Computed values

Compound, Space group, Theory, Volume per atom [Å³/atom]
Cu2HgSiS4, Pc, HSE12s, 19.7
AgGa3, "P4/mmm, #123", HSEsol+SOC, 17.0
Ca2Zn2SiAs, P-6m2, SG4, 20.8
InO, "I4/mmm, #139", LDA, 17.6